{"compound": "Fm-3m PaN(100) on Fm-3m HfC(100)", "method": "r²SCAN+rVV10", "interfacial work of separation [J m-2]": 2.42, "shortest distance across the interface [Å]": 2.44, "ΔΦ (PaN relative to HfC) [eV]": -1.27}
{"compound": "tetragonal TiAl(001)/orthorhombic Ag3Sn(100) interface", "method": "r²SCAN+rVV10", "interfacial work of separation [J m-2]": 3.36, "shortest distance across the interface [Å]": 2.69, "ΔΦ (TiAl relative to Ag3Sn) [eV]": -0.01}